Calculated properties

## wurtzite gallium phosphide in P63mc, #186, (11-20) biaxial strain, ε = -1.5%
GFN1-xTB (tight binding) results
energy relative to the unstrained structure: 4.569 meV/atom
⟨σ_∥⟩ (tension positive): -2.205 GPa

## silicon ditelluride in Ibam, #72
PBEsol+D3(BJ) results
remark: doubtful: it relaxed to a cell whose proportions differ from the given one's by over 8%
atomic volume: 29.0 Å³ per atom

## AlPS2Te2 in P1, #1
DFT (LDA) results
remark: doubtful
harmonic mean of the directional hole effective masses: 0.771 m_e

## InHf2N in P63/mmc, #194, +3% equibiaxial strain in (11-20), other strain components zero
DFT-r2SCAN results
mean density of states in a window of roughly ±0.2 eV centred on E_F: 0.366 states/eV per atom
energy relative to the unstrained structure: 32.58 meV/atom
⟨σ_∥⟩ (tension positive): 9.564 GPa